Formula, Case, Theory, Remark, In 1s XPS binding energy shift (initial-state approximation) referenced to the mean of all In sites in the defect-free film [eV], Change in the atom's initial-state In 1s binding energy on introducing the defect [eV]
low-density a-InGaZnO4 (ρ = 4.75 g/cm³), "In atom (bonded to 5 O; 3.41 Å from the defect) at interstitial H (charge +1; as a hydroxyl; nearest metals Ga at 2.5 Å, In at 2.8 Å, In at 2.9 Å, In at 3.0 Å and In at 3.0 Å)", r²SCAN, "not checked against measurements; a learned potential made the glass; includes a lasting rearrangement of the glass; without the cell's charged background, about 0.2 eV higher per unit of positive charge; with the core hole its sign may differ", -0.31, 0.10